DFT results

Q: What does HSE06 on r2SCAN geometries give for a Zn atom (bonded to 4 O; 3.62 Å from the defect) at an O vacancy (charge +2; the missing O was bonded to 4 Zn; nearest metals Zn at 1.7 Å, Zn at 2.4 Å, Zn at 2.7 Å, Zn at 2.9 Å and In at 3.1 Å) in indium zinc oxide (amorphous, 1 In per 5 Zn) (remark: such values missed their lab check; a learned potential made the glass; includes a lasting rearrangement of the glass)?
A: The ⁶⁷Zn quadrupole coupling C_Q (eQV_zz/h) is 23.2 MHz.

Q: What does LAK on r2SCAN geometries give for a Zn atom (neighbours O at 1.97, 1.97 and 1.97 Å; H at 1.73 Å; nearest metal In at 3.00 Å; 1.73 Å from the defect) at an O vacancy with two H 4.3 Å away (charge 0; as two H on metals; the missing O was bonded to 4 In; the metals nearest to the vacant site are In at 2.2 Å, In at 2.7 Å, In at 2.7 Å, In at 2.9 Å and Zn at 3.0 Å) in indium zinc oxide (amorphous, 1 In per 2 Zn) (remark: such values missed their lab check; a learned potential made the glass; includes a lasting rearrangement of the glass)?
A: The ⁶⁷Zn quadrupole coupling C_Q (eQV_zz/h) is 16.4 MHz and the ηQ is 0.65.